Crystal & Case & Functional & Remark & Result \\
\hline
short-circuited Pd(001)/PbZr$_{0.5}$Ti$_{0.5}$O$_3$(001)/Pd(001) capacitor with a tetragonal P4mm film & 16 cation planes thick, ending in (Zr,Ti)O2 below and PbO above, ordered alloy, fcc Pd strained to fit the film, single domain, polarized toward the top interface, at the interface that the polarization points toward & r2SCAN+rVV10 & not checked against measurements & areal density of Pb(film)–Pd(electrode) contacts 25.2 per nm²; shortest contact distance between film Pb and electrode Pd atoms 2.89 Å; average Pb–Pd contact length (Pb in the film, Pd in the electrode) 2.90 Å \\
Zn on Si's site near the interface of amorphous SiO2 on amorphous InGaZnO4 (model 2) & 1.9 Å into the amorphous SiO2 from interface 2, at a site bonded to 4 O, Fermi level at the VBM of amorphous InGaZnO4, against hcp Zn and Si & DFT-r2SCAN & one site in one model; includes a wider rearrangement of the stack; not checked against measurements & formation energy (q = 0) 7.41 eV; formation energy (q = -1) 8.17 eV \\
GaP & Ga vacancy defect adjacent to a Cd dopant on a Ga site, charge-state-specific ground-state geometry & DFT-r2SCAN & not checked against measurements & lowest principal value of the defect elastic dipole, q = -2, Fermi energy at the valence-band maximum (expansion positive) -21.1 eV; intermediate principal value of the elastic dipole tensor (positive = expansive) for charge state -2, Fermi level at the VBM 0.6 eV; largest principal elastic dipole component, q = -2, Fermi level referenced to and set at the VBM (positive sign for lattice dilation) 2.3 eV \\
GaN & interstitial H atom adjacent to a F dopant on a N site, M$_{tot}$ = 0 μ_B at q = +3, M$_{tot}$ = 1 μ_B at q = +2 & DFT-HSE06 & one charge is never the lowest (negative U); the pair isn't bound at some charges; one vibration describes it poorly; from an extrapolated curve; such barriers missed their lab check, and real ones can be far lower & classical electron-capture energy barrier from the crossing of the configuration-coordinate curves, initial charge +3 0.02 eV; electron capture barrier from Marcus theory (initial charge state +3) 0.04 eV; Marcus-theory energy barrier to hole capture, initial charge +2 0.59 eV \\
p(2×1)-O/Mo(110) (0.5 ML, threefold hollow) & C atom (in C4H9O; bonded to O and 3 C) of reacted Hf(OtBu)4 (split into C12H27HfO3 (on O) and C4H9O (on Mo)), adsorbed at a surface density of 0.55 × 10¹⁴ per cm² & r2SCAN+rVV10 & other products may be lower & length of the C–O bond 1.48 Å; minimum C–C bond length 1.51 Å; length of the longest carbon–carbon bond 1.52 Å; vertical distance above the highest heavy atom of the adsorbate-free surface 2.0 Å \\
bare La$_2$O$_3$(0001) in its hexagonal polymorph & ordered monolayer of the phosphonic acid C8H19O3P (R-PO(OH)2 → RPO3H* + H*, R = octyl, H* on a surface anion), molecular coverage 4.99 nm⁻², 2 per periodic cell & rev-vdW-DF2 & this kind of calculation missed its lab check; protons moved, so the layer isn't quite the equation's product; includes a rearrangement of the surface & height of the monolayer's topmost atom above that of the uncoated surface, excluding hydrogen atoms 13.0 Å \\
post-reaction complex of the ligand exchange Mo(CH$_3$)$_2$Cl$_2$ + Al(CH$_3$)$_3$ → Mo(CH$_3$)$_3$Cl + Al(CH$_3$)$_2$Cl in the gas phase & triplet state & ωB97M-V//ωB97X-D3(BJ) & not checked against measurements & enthalpy relative to the separated reactants at 298 K -106.6 kJ/mol \\
K interstitial in a-CaMgSi$_2$O$_6$ & q = 0 e, averaged over the simulation cells & HSE06 on r2SCAN geometries & not checked against measurements; a learned potential made the glass; charge or spin leaves the guest in some cells; an electronic state is unsure; a lower path may be missing & overall barrier to travel 10 Å from the most stable position 2.06 eV \\